First-principles data

rev-vdW-DF2 predicts that the elementary step MoBr4(ads) + SiH3(ads) → MoBr3(ads) + SiH3Br(ads) on Mo/Si-terminated tetragonal MoSi2(110) has a Mo-Br separation at the saddle point for the dissociating bond of 4.37 Å, a dTS(Br-Si), forming bond of 3.06 Å, an imaginary frequency of the transition state (magnitude, rigid slab) of 41 cm-1, a net Bader charge of the adsorbate at the transition state of -1.30 e and a ZPE(TS) − ZPE(reactant state) of -0.01 eV.